* the reaction Al(hfac)(CH3)* → Al(CH3)* + hfac* on Al/Cu-terminated η2-CuAl(001) (axes b < c < a), hfac: hexafluoroacetylacetonate: r²SCAN+rVV10//rev-vdW-DF2 (remark: this method puts whole depositions too far uphill) ΔrE for separately adsorbed species 1.56 eV